When a germanium dopant on an arsenic site in InAl2P2As (P63mc, #186) (1 in 8) is calculated with DD-RSH-CAM (remark: doubtful), the computed widest gap in the density of states around EF is 0.688 eV, the total spin moment ms of the cell is 0.000 μ_B and the highest spin moment of any atom is 0.000 μ_B.

When RbNaCd2Bi2 (P4mm) is calculated with PET-MAD-S 1.6 (machine-learned potential), the B0 is 18 GPa.

We ran hybrid DFT (HSE06) on a vanadium dopant on a silicon site in disilicon dinitride oxide (Cmc21, #36) (1 in 16) and found that its computed E_LUMO − E_HOMO is 3.003 eV, its total spin moment ms of the cell is 1 μ_B and its highest spin moment of any atom is 0.974 μ_B.

We ran hybrid DFT (HSE06) on a neutral Cu-on-S antisite (site 1 of 3) in Ba2UCu2S5 (C2/m) (30-atom cell, from the pure elements) (remark: doubtful: it includes the strain energy of another functional's geometry) and found that its E_form is 4.52 eV.

When a neutral carbon interstitial in Mg12In3Bi (P4/mmm, #123) (32-atom cell) is calculated with optB86b-vdW (remark: doubtful), the density of states within about 0.4 eV of the Fermi energy is 0.390 states/eV per atom.

When sulvanite-type copper vanadium telluride is calculated with hybrid DFT (HSE06), the computed widest gap in the density of states around EF is 1.149 eV and the computed E_LUMO − E_HOMO is 1.149 eV.

When WRhPtNi (I-4m2) is calculated with r2SCAN-L (remark: doubtful: it includes the strain energy of another functional's geometry), the heat of formation is -0.22 eV per atom.

When Te substituting for S (site 1 of 3) in 6H-ZnS (P63mc) (1 in 24) is calculated with PBE0, the computed widest gap in the density of states around EF is 3.430 eV and the computed E_LUMO − E_HOMO is 3.430 eV. In the lab, undoped ZnS (6H, P63mc) shows a band gap of 3.84 eV.

When TiTa2Ru6Al3 (P-3m1) is calculated with vdW-DF3-opt2, the density of states within about 0.4 eV of the Fermi energy is 0.503 states/eV per atom.

We ran vdW-DF-cx on PbSnMgSe3 (C2, #5) and found that its computed bandgap is 0.47 eV.

We ran hybrid DFT (HSE06) on a V10Mn(001) slab (C2/m, #12) (14.6 Å film) (remark: doubtful: it includes the strain energy of another functional's geometry) and found that its surface energy γ is 2.85 J/m^2.

When Cu2CdIn2Se5 (Cm, #8) is calculated with DFT (r2SCAN), the lattice parameter a is 21.65 angstrom, the b lattice parameter is 4.161 angstrom, the c lattice constant is 5.856 angstrom, the D_calc is 5.648 g/cm3, the average nearest-neighbour interatomic distance is 2.477 angstrom and the conventional unit cell angle β is 105.6 deg.